DFT results

Ta2W2S7Se [Cm] / r2SCAN+D3(BJ) / energy of formation: -1.10 eV/atom
trigonal Ba2 H3 I1 (112̄0) surface [P3̄m1, #164], 6.7 Å film / PET-OMAD-S (machine-learned potential) / surface energy: 0.38 J/m2
tetragonal Ge1 In2 S1 (110) surface [I4̄2d, #122], 8.5 Å film / PBEsol / theoretical smallest direct gap: 0.847 eV
Au3Ag4In2 [C2/m] / PBEsol / volume: 17.7 Å³/atom
BaSr2AlO4F [I4/mcm] / r2SCAN+D3(BJ)-ATM / theoretical widest gap near the Fermi level: 5.208 eV / theoretical gap between filled and empty levels: 5.208 eV
Fe2 Pt3 V1, thin (110)-oriented layer, about 8 Å thick ({110} on the underlying tetragonal axes) / BEEF-vdW / density of states within about 0.2 eV of the Fermi level: 1.163 states/eV per atom / spin polarisation near the Fermi level: -30.41 % / largest spin moment on one atom: 3.034 μB
tetragonal Pd4 Rh1 Y5 (110) surface [P4/mmm, #123], 4.9 Å film / r2SCAN / surface energy: 1.07 J/m2
orthorhombic As1 S6 Sb3 [Pmc2₁, #26], 2D slab, 1 layer / rev-vdW-DF2 (remark: doubtful) / ionization energy: 5.89 eV
orthorhombic Ag1 P1 Se1 [Pnma, #62] / r2SCAN / energy of formation: -0.08 eV/atom
CsHg2GaSe4, (001) film, about 9 Å thick (on the ordered crystal's own axes) / r2SCAN / ionization energy: 5.77 eV
orthorhombic Fe1 Ni4 Pt3 (010) surface [Immm, #71], 7.5 Å film / PBEsol / density of states within about 0.2 eV of the Fermi level: 1.340 states/eV per atom / spin polarisation near the Fermi level: -52.26 % / largest spin moment on one atom: 3.232 μB
monoclinic As1 O6 Sb1 U1 [Cm, #8], 2D slab, 2 layers / rVV10 / cleavage energy: 0.66 J/m2
monoclinic Cl4 Ga1 Y1 [C2/m, #12] / rVV10 / shear modulus (Hill average): 8.00 GPa / Young's modulus (Hill average): 20.82 GPa / Poisson's ratio (Hill average): 0.301
monoclinic F1 Na1 O4 P1 Y1 [C2/m, #12], hafnium atom occupying an yttrium lattice site, 1 in 4 / r2SCAN / net spin moment of the cell: 1 μB
cubic Au1 Ba1 Ga1 (001) surface [P2₁3, #198], 13.8 Å film / PBEsol / surface energy: 0.80 J/m2
rhombohedral Pd3 Se2 Tl2 [R3̄m, #166] / rMS-RPBEl / density of states within about 0.4 eV of the Fermi level: 0.518 states/eV per atom
tetragonal Cu2 P1 Se4 (101) surface [I4̄2m, #121], 14.5 Å film / r2SCAN / work function: 5.51 eV
orthorhombic copper indium ditelluride (CuInTe₂) [Pmn2₁, #31], (100) facet, 6.6 Å film / GW (G₀W₀@PBE) / theoretical band gap: 1.27 eV; vs expt.: bulk CuInTe2 (chalcopyrite, I-42d): band gap 0.95 eV (298 K)
triclinic Hf2 Sc8 Zr1 [P1̄, #2], tantalum atom occupying a scandium lattice site (next to 2 Hf, 9 Sc and 1 Zr), 1 in 24 / r2SCAN / lattice constant a: 4.538 Å / lattice constant b: 7.216 Å / lattice constant c: 8.584 Å / mean distance from the doped site to its 12 nearest neighbours: 3.167 Å / change in volume per atom: -1.252 %
tetragonal Al1 Fe2 Ti1 [P4/mmm, #123] / r2SCAN / density of states within about 0.4 eV of the Fermi level: 0.639 states/eV per atom / spin polarisation near the Fermi level: -70.40 % / largest spin moment on one atom: 0.759 μB
NbCrN [P4/nmm], (110) surface, 6.4 Å film / HSE06 (remark: doubtful: the k-mesh, or the interpolation on it, may be too coarse) / work function: 3.68 eV
monoclinic ordered In₀.₈₇₅Ga₀.₁₂₅Se₀.₇₅S₀.₂₅ [Pm, #6], neutral interstitial oxygen, 32-atom cell / HSE06+D3(BJ) / theoretical widest gap near the Fermi level: 1.512 eV / theoretical gap between filled and empty levels: 1.512 eV
Ca2MgWN4 [Pmn21] / PBEsol / lowest optical phonon at the zone centre (negative if imaginary): 97.01 cm⁻¹
tetragonal In1 Ni2 Sn3 [P4₂/mcm, #132] / HSE06 / energy of formation: -0.22 eV/atom